First-principles data

Formula, Space group, Case, Method, Remark, Zn 2p BE shift vs. pristine crystal [eV], Initial-state contribution to the Zn 2p core-level shift relative to the perfect crystal [eV], Final-state contribution to the Zn 2p core-level shift relative to the perfect crystal [eV]
InGaZnO4, P2/m, "vacancy of Zn, Ga and Zn ordered in rows, charge -2, atom: Zn with 5 O at 1.96 to 2.12 Å, 3.1 Å from the defect", r²SCAN ΔSCF, "such values missed their lab check, which had only other elements", -0.85, -0.89, 0.04